Calculated properties

Q: What does HSE06@PBE give for ZrO2 (Pca21) (-3% biaxial strain in the (001) plane, other dimensions held)?
A: The computed band gap is 6.0 eV.
Measurements on unstrained ZrO2 (phase not stated) find a band gap of 5.8 eV.

Task: estimate the r2SCAN result for Ag2CuSn (P3m1) (at 7.5 GPa).
Answer: ΔV/V -7.021 %

Q: What does GW (G0W0@LDA) give for tetragonal PbTiO3 (P4mm) (+2% biaxial strain in the (001) plane, other dimensions held)?
A: The computed band gap is 3.3 eV.

Task: estimate the LAK result for RuNi3Si8 (R-3m).
Answer: D(E) averaged from about 0.4 eV below to about 0.4 eV above E_F 0.244 states/eV per atom